LAK on r2SCAN geometries run on c-Ge (Fd-3m) at a substitutional Si doping level of 2.0×10²⁰ cm⁻³ (atomic fraction 0.463%), neutral dopants on a regular lattice, r2SCAN cell of the dopant-free crystal, SOC off, L valley used for the CBM (remark: not checked against measurements) finished: energy of the conduction valley at Γ relative to the band edge (undoped host) = 0.032 eV, change on doping in the energy of the conduction valley at Γ relative to the band edge = 0.005 eV, energy of the conduction valley at 0.81 of the way from Γ to X relative to the band edge (undoped host) = 0.301 eV, change on doping in the energy of the conduction valley at 0.81 of the way from Γ to X relative to the band edge = -0.004 eV